Computed values

Compound	Space group	System	Theory	Remark	Result
orthorhombic ordered PdGe0.5Si0.5	Pmc21, No. 26	-	PET-MAD-S 1.6 (machine-learned potential)	-	VRH shear modulus G 56.91 GPa; E_Hill 149.4 GPa; frequency of the highest optical mode at Γ in the computed cell 334.0 cm^-1
trigonal Ni2PtPdCo2	P3m1, No. 156	periodic 1/1 multilayer	EAM (force field)	-	VRH shear modulus G 57.02 GPa; E_Hill 154.2 GPa; elastic stiffness coefficient c11 271.9 GPa; elastic stiffness coefficient c12 138.8 GPa; elastic stiffness coefficient c13 117.0 GPa; elastic stiffness coefficient c33 275.6 GPa
alpha-BeCl2	-	-	r2SCAN+rVV10	-	VRH shear modulus G 8.66 GPa; E_Hill 21.57 GPa; Poisson's ratio (Hill) 0.244
orthorhombic IrNi	Pmmn, No. 59	periodic 2/2 multilayer	PET-OMat-S (machine-learned potential)	-	VRH shear modulus G 127.3 GPa; E_Hill 328.8 GPa; Poisson's ratio (Hill) 0.291; longitudinal wave speed c_L in a polycrystal 5.152 km/s; aggregate shear-wave velocity V_S 2.796 km/s; Debye temperature from elastic wave velocities 397.2 K
HfTiGe2Si2	F222	1 + 1 superlattice	PET-OMat-S (machine-learned potential)	-	VRH shear modulus G 84.16 GPa; E_Hill 204.9 GPa; frequency of the highest optical mode at Γ in the computed cell 316.3 cm^-1
orthorhombic ordered TiTa0.5Nb0.5SiGe	Pmm2, No. 25	periodic 1/1 multilayer	PET-OMat-S (machine-learned potential)	-	VRH shear modulus G 43.33 GPa; E_Hill 118.1 GPa
orthorhombic VHfSiGe	Pmm2, No. 25	-	MACE-MPA-0 (machine-learned potential)	doubtful: it relaxed to a cell whose proportions differ from the given one's by over 8%	VRH shear modulus G 43.78 GPa; E_Hill 116.4 GPa; frequency of the highest optical mode at Γ in the computed cell 297.6 cm^-1; Poisson's ratio (Hill) 0.330; longitudinal wave speed c_L in a polycrystal 4.555 km/s; aggregate shear-wave velocity V_S 2.297 km/s
monoclinic ordered TiZrSi0.5Ge0.5	C2/m, No. 12	periodic 2/2 multilayer	PET-OMAD-S (machine-learned potential)	-	VRH shear modulus G 64.67 GPa; E_Hill 164.2 GPa
monoclinic ordered In0.5Ga0.5Sb0.75As0.25	Pm, No. 6	periodic 2/2 multilayer	MACE-MPA-0+D3(BJ) (machine-learned potential)	-	VRH shear modulus G 21.28 GPa; E_Hill 55.90 GPa
trigonal ordered GaAl0.5In0.5NAs	P3m1, No. 156	periodic 1/1 multilayer	PET-OMat-S (machine-learned potential)	-	VRH shear modulus G 30.34 GPa; E_Hill 80.29 GPa; elastic stiffness coefficient c11 99.52 GPa; elastic stiffness coefficient c12 51.99 GPa; elastic stiffness coefficient c13 56.58 GPa; elastic stiffness coefficient c33 176.3 GPa
tetragonal ordered PbSnSeTe0.5S0.5	P4/mmm, No. 123	periodic 1/1 multilayer	GGA-PBEsol	-	VRH shear modulus G 27.22 GPa; E_Hill 69.77 GPa; elastic stiffness coefficient c11 93.05 GPa; elastic stiffness coefficient c12 57.71 GPa; elastic stiffness coefficient c13 9.81 GPa; elastic stiffness coefficient c33 138.0 GPa
monoclinic NiCoCuGe2	Pm, No. 6	periodic 2/2 multilayer	SevenNet-l3i5 (machine-learned potential)	-	VRH shear modulus G 49.86 GPa; E_Hill 134.9 GPa; frequency of the highest optical mode at Γ in the computed cell 292.2 cm^-1; Poisson's ratio (Hill) 0.353; longitudinal wave speed c_L in a polycrystal 5.125 km/s; aggregate shear-wave velocity V_S 2.445 km/s
trigonal ordered Hf0.5Zr0.5TiNbN3	P3m1, No. 156	periodic 1/1 multilayer	PET-OMAD-S (machine-learned potential)	-	VRH shear modulus G 138.4 GPa; E_Hill 354.7 GPa; elastic stiffness coefficient c11 437.2 GPa; elastic stiffness coefficient c12 150.5 GPa; elastic stiffness coefficient c13 217.9 GPa; elastic stiffness coefficient c33 390.2 GPa
tetragonal PdNi	P4/nmm, No. 129	periodic 2/2 multilayer	MEAM (force field)	-	VRH shear modulus G 65.57 GPa; E_Hill 176.2 GPa; Poisson's ratio (Hill) 0.343; longitudinal wave speed c_L in a polycrystal 5.098 km/s; aggregate shear-wave velocity V_S 2.490 km/s; Debye temperature from elastic wave velocities 354.5 K
CdHgZn2Te4	P3m1	1 + 1 superlattice	MACE-MPA-0 (machine-learned potential)	-	VRH shear modulus G 15.69 GPa; E_Hill 41.51 GPa; elastic stiffness coefficient c11 61.36 GPa; elastic stiffness coefficient c12 32.28 GPa; elastic stiffness coefficient c13 22.78 GPa; elastic stiffness coefficient c33 73.24 GPa
tetragonal ordered Al0.5Ga0.5P	P-4m2, No. 115	periodic 3/3 multilayer	MACE-MPA-0+D3(BJ) (machine-learned potential)	-	VRH shear modulus G 41.81 GPa; E_Hill 109.0 GPa; Poisson's ratio (Hill) 0.303; Vickers hardness predicted by an empirical model 6.313 GPa; longitudinal wave speed c_L in a polycrystal 6.738 km/s; aggregate shear-wave velocity V_S 3.580 km/s
monoclinic PtPdGeSi	Pm, No. 6	periodic 1/1 multilayer	PET-OMAD-S (machine-learned potential)	-	VRH shear modulus G 57.43 GPa; E_Hill 153.6 GPa; frequency of the highest optical mode at Γ in the computed cell 360.2 cm^-1; Poisson's ratio (Hill) 0.337; longitudinal wave speed c_L in a polycrystal 4.641 km/s; aggregate shear-wave velocity V_S 2.299 km/s
rhombohedral B4AsPSb2	R3m, No. 160	periodic 1/1 multilayer	PET-OMAD-S (machine-learned potential)	-	VRH shear modulus G 83.32 GPa; E_Hill 203.2 GPa; elastic stiffness coefficient c11 234.6 GPa; elastic stiffness coefficient c12 62.87 GPa; elastic stiffness coefficient c13 57.69 GPa; elastic stiffness coefficient c33 262.1 GPa
Janus SnSSe	P3m1, No. 156	-	PBEsol+D3(BJ)	-	VRH shear modulus G 25.27 GPa; E_Hill 64.07 GPa; elastic stiffness coefficient c11 125.5 GPa; elastic stiffness coefficient c12 37.01 GPa; elastic stiffness coefficient c13 25.04 GPa; elastic stiffness coefficient c33 44.97 GPa
hexagonal Nb5TaC6	P-62m, No. 189	-	SevenNet-0 (machine-learned potential)	-	VRH shear modulus G 86.39 GPa; E_Hill 236.4 GPa; elastic stiffness coefficient c11 406.4 GPa; elastic stiffness coefficient c12 278.9 GPa; elastic stiffness coefficient c13 223.6 GPa; elastic stiffness coefficient c33 427.9 GPa
orthorhombic ordered Cd0.5Mg0.25Zn0.25Te	P2221, No. 17	periodic 2/2 multilayer	PET-OMat-S (machine-learned potential)	-	VRH shear modulus G 14.85 GPa; E_Hill 39.20 GPa
orthorhombic ordered K0.5Na0.5LiTe	Pccm, No. 49	periodic 2/2 multilayer	MACE-MPA-0+D3(BJ) (machine-learned potential)	-	VRH shear modulus G 12.87 GPa; E_Hill 33.25 GPa
trigonal Ni2Co4FeMn	P3m1, No. 156	periodic 1/1 multilayer	MEAM (force field)	-	VRH shear modulus G 78.53 GPa; E_Hill 207.3 GPa; elastic stiffness coefficient c11 305.6 GPa; elastic stiffness coefficient c12 143.7 GPa; elastic stiffness coefficient c13 126.7 GPa; elastic stiffness coefficient c33 321.6 GPa
monoclinic CuNiCo2	P2/m, No. 10	-	EAM (force field)	-	VRH shear modulus G 68.78 GPa; E_Hill 181.5 GPa; Poisson's ratio (Hill) 0.319; longitudinal wave speed c_L in a polycrystal 5.402 km/s; aggregate shear-wave velocity V_S 2.784 km/s; Debye temperature from elastic wave velocities 414.4 K